| Compound | Space group | Case | Functional | Remark | Result |
|---|---|---|---|---|---|
| Fe₂As₂N₃Br₃ | P1 | using the Fe₂P₂N₃Br₃ cell parameters | LDA | doubtful | directionally averaged hole effective mass (harmonic mean) 0.941 m_e |
| CH2ClI | Pna21 | -1% biaxial strain in the (001) plane | r²SCAN+D3(BJ) | - | CBM effective mass 1.33 m_e |